Computed values

| Formula | Symmetry | System | Method | Result | lab value |
|---|---|---|---|---|---|
| CuAu-ordered GaInSb₂ | - | +2% uniaxial deformation along [110], cell otherwise fixed | PBEsol | min. optical phonon freq. at Γ (imag. as negative) 43.12 cm^-1 | - |
| Hg3S2Se | I-4m2 | - | LDA | min. optical phonon freq. at Γ (imag. as negative) 20.79 cm^-1 | - |
| cubic ZrBaO₃ | - | -0.75% equibiaxial strain in (001) | PBE | min. optical phonon freq. at Γ (imag. as negative) 95.92 cm^-1; ⟨ε∞⟩ 4.872 | unstrained ZrBaO3 (Pm-3m): electronic permittivity = 4 |
| NiSi2 | Fm-3m | +2% uniaxial strain along [111], other dimensions held | LDA | min. optical phonon freq. at Γ (imag. as negative) 289.5 cm^-1 | - |
| orthorhombic HfZrSiGe | Pmm2 | - | PET-OMat-S (machine-learned potential) | min. optical phonon freq. at Γ (imag. as negative) -58.07 cm^-1 | - |
| monoclinic Ni₂PtFe | P2/m | - | EAM (force field) | min. optical phonon freq. at Γ (imag. as negative) 58.97 cm^-1 | - |
| orthorhombic SnTiBa₂O₆ | Amm2 | uniaxial strain ∥ [100]: +2.4% | PBEsol | min. optical phonon freq. at Γ (imag. as negative) 93.20 cm^-1; ⟨ε∞⟩ 5.196; n_avg (long-wavelength limit, mean over directions) 2.280 | - |
| cubic Sn₃N₄ | I-43d | - | PET-OMat-S+D3(BJ) (machine-learned potential) | min. optical phonon freq. at Γ (imag. as negative) 69.08 cm^-1 | - |
| 2H-AlCuO₂ | - | - | r2SCAN | min. optical phonon freq. at Γ (imag. as negative) 76.72 cm^-1 | - |
| orthorhombic In₂BP₂As | Imm2 | - | PBE | min. optical phonon freq. at Γ (imag. as negative) 66.15 cm^-1 | - |
| hcp Ni | P63/mmc | -1.5% biaxial strain in the (0001) plane | PET-OMat-S (machine-learned potential) | min. optical phonon freq. at Γ (imag. as negative) 123.6 cm^-1 | - |
| orthorhombic TiSiO₄ | Cmmm | - | SevenNet-l3i5 (machine-learned potential) | min. optical phonon freq. at Γ (imag. as negative) 143.0 cm^-1 | - |
| monoclinic ScGaB₂N₄ | Cm | at the lattice parameters of GaAlB₂N₄ | PBEsol | min. optical phonon freq. at Γ (imag. as negative) 101.6 cm^-1; ⟨ε∞⟩ 6.566; n_avg (long-wavelength limit, mean over directions) 2.562 | - |
| AuCu3-type Ga₃Sc | - | - | PBE | min. optical phonon freq. at Γ (imag. as negative) 128.6 cm^-1 | - |
| delafossite AgInO2 | R-3m | - | PBE+D4 | min. optical phonon freq. at Γ (imag. as negative) 74.27 cm^-1 | - |
| BiSBr | - | two-dimensional structure, strained +1.5% along both in-plane axes | PET-OMat-S (machine-learned potential) | min. optical phonon freq. at Γ (imag. as negative) -46.97 cm^-1 | - |